At the r²SCAN level, MgTiCuZn [F-43m] (+2% biaxial strain in the (110) plane) shows a volume per atom of 15 Å3/atom.
According to r²SCAN, Sc4S [#166] (2 GPa) has a volume per atom of 22 Å3/atom.
According to HSE, Ba2NaO3 [#71] has a volume per atom of 18 Å3/atom.
At the PET-OMAD-S (machine-learned potential) level, BeZnSTe [#160] (uniaxial strain ∥ [0001]: -0.8%) shows a volume per atom of 21 Å3/atom.
At the HISS+SOC level, Ag2HgSiS2Se2 [#42] shows a volume per atom of 24 Å3/atom.
At the HSE level, V2In3 [C2/m] shows a volume per atom of 19 Å3/atom.
According to DFT-LDA, LaCuAu2 [I4/mmm] has a volume per atom of 20 Å3/atom.
At the r²SCAN level, InGaAlAs3 [#156] (uniaxial strain ∥ [0001]: -3%) shows a volume per atom of 24 Å3/atom.